## gas-phase ligand exchange Cu(P(CH3)3)(acac) + Zn(C2H5)2 → Cu(P(CH3)3)(C2H5) + Zn(C2H5)(acac), acac: acetylacetonate
PBE0-D3(BJ)//ωB97X-D3(BJ) results
remark: not checked against measurements; the saddle lies below the separated products; a lower saddle may exist
activation enthalpy at 298 K relative to the separated reactants on the singlet surface: -23.2 kJ mol⁻¹

## amorphous mixed oxide of indium, gallium and zinc in the atomic proportions 4:1:1, O atom (bonded to 2 In and 2 Ga; 2.88 Å from the defect) at interstitial H (charge +1; as a hydroxyl; nearest metals In at 2.5 Å, In at 2.6 Å, In at 2.6 Å, In at 2.7 Å and Ga at 2.8 Å)
r2SCAN results
remark: not checked against measurements; a learned potential made the glass; without the cell's charged background, about 0.2 eV higher per unit of positive charge; with the core hole its sign may differ
ΔE$_B$(O 1s, initial state) with respect to the pristine-film O average: 0.39 eV
initial-state chemical shift of the O 1s XPS binding energy from the same atom's defect-free value: -0.01 eV

## MoP (P-6m2), Rh migration by the vacancy mechanism, on P's site, paired with a vacancy of P
r2SCAN results
remark: not checked against measurements; the host rearranges differently round the pair and the lone vacancy
binding energy of the solute–vacancy pair (positive values mean binding): 0.39 eV

## a Si vacancy with added 2 H near the interface of HfO2/SiO2 on Si(001), 3.0 Å into the Si from interface 1, the upper (001) face of Si against SiO2
r2SCAN results
remark: one site in one model; not checked against measurements
binding energy against dissociation into 2 free H atoms (positive = bound), with charge -2 conserved: 5.81 eV
energy released on binding 2 free H atoms, E$_F$ = E$_{CBM}$ of Si: 6.06 eV

## pristine (100) face of MgO, ordered monolayer of the alcohol C8H18O (R-OH → RO* + H*, R = octyl, H* on a surface anion), Γ = 4.55 molecules nm⁻², 2/cell
BEEF-vdW on rev-vdW-DF2 geometries results
remark: this kind of calculation missed its lab check; such changes were mostly too negative; protons moved, so the layer isn't quite the equation's product
work function change upon coating (vacuum level shift, no band bending): 0.10 eV

## α-cristobalite SiO2(101) with 4.9 single silanols per nm², band of the bend of OH bonded to Si (one mode per cell) at the reacting site before the step Hf-O-H* + InMe3 → Hf-O-InMe2* + CH4 (earlier: HfCl4 binds at O-H and loses Cl as HCl, then H2O replaces the grafted group's Cl with OH, releasing HCl (three times)), 1.6 nm² cell
PBEsol results
remark: not checked against measurements
infrared band strength per cell for out-of-plane polarisation: 21 km/mol

## ordered Hf$_{0.5}$Zr$_{0.5}$O$_2$ (No. 7), Y at the Zr position next to the O vacancy, polar orthorhombic phase, Hf and Zr in alternate (001) planes, charge 0, spin 1/2, on the O site with 1 Hf and 2 Zr at a mean 2.11 Å, about C1 symmetry, nucleus: Y with 7 O at 2.20 to 3.00 Å, part of the defect, 3.82 Å from the atom with the most spin
r²SCAN on HSE06 geometries results
atomic spin population (Voronoi partitioning): 0.197 electrons

## cubic rhodium metal (No. 225), cleavage along a (111) plane decorated with C interstitials, C areal density 4.0 nm⁻², i.e. 1 per 4 in-plane primitive cells, uncharged cell, interlayer spacing 2.19 Å at the cut
PBEsol on rescaled r²SCAN geometries results
remark: not checked against measurements; may be of another magnetic state
change in work of separation per C solute atom vs. the undoped crystal, without surface relaxation: -0.30 eV
peak cohesive stress in unrelaxed cleavage, approximated by the stress at r2SCAN's peak-stress opening: 38.6 GPa
relative change in cohesive strength vs. the pure crystal (estimated at the r2SCAN peak-stress separation): 2.1 %